{"compound": "reaction [Ni(OH)₂(H₂O)₄]⁺(aq) ⇌ [Ni(OH)₃(H₂O)₃](aq) + H⁺(aq)", "method": "PBE0-D3(BJ)/SMD//B3LYP-D4 with no outer waters and a literature proton hydration energy", "remark": "the same calculation in ωB97M-V/SMD missed its lab check; the method's mean absolute error on like measurements is 4.1 log units", "−log Ka at 25 °C": 6.2}
{"compound": "N adsorbed on Ru(0001)", "system": "1.7 × 10¹⁴ N atoms/cm², lowest-energy position", "method": "r2SCAN+rVV10 on rescaled rev-vdW-DF2 geometries", "remark": "the same calculation in rev-vdW-DF2 missed its lab check on pure metals", "E_ads(N) vs. NH₃(g) − 3/2 H₂(g) (exothermic if < 0) [eV]": -0.33}
{"compound": "a-Si₃N₄ surface bearing 4.3 NH₂ groups and 4.3 NH groups per nm²", "system": "HfCl4 adsorbed on a full inhibitor layer of butyltrihydroxysilane (bound by Si(nBu)(OH)3 + NH2* → SiC4H11O3* + NH3; 3.4 per nm²), less one molecule per cell,, at a gas pressure of 10 Pa, in a 1.16 nm² simulation cell", "method": "transition-state theory on rev-vdW-DF2//r2SCAN+rVV10", "remark": "not checked against measurements; one patch of a glass that a learned potential made; the reference layer relaxed to a lower form; the slab has a lower form; with estimated vibrations", "log10 of the equilibrium fractional coverage of the molecular (non-dissociated) precursor state at 250 °C, ignoring its reactions": -0.6}
{"compound": "3C-SiC", "space_group": "F4̄3m", "system": "P dopant on a Si site adjacent to a C vacancy (P(Si)–V(C)), ground-state configuration in each charge state", "method": "DFT (r2SCAN)", "remark": "not checked against measurements", "relaxation volume in charge state +1 with the Fermi level at the valence band maximum [Å³]": -1.8, "relaxation volume for q = +1, EF at the CBM [Å³]": -2.3, "strain derivative of the defect formation energy, dE_f/dε, for biaxial tension in the (001) plane, q = +1, EF at the VBM [meV/%]": 34, "strain derivative of the defect formation energy for uniaxial stress along [110] (tensile strain positive), charge state +1, EF at the VBM, minimum over defect orientations [meV/%]": -65, "formation energy change per unit tensile strain under [110] uniaxial stress, highest value over orientations, q = +1, EF at the valence band maximum [meV/%]": 101}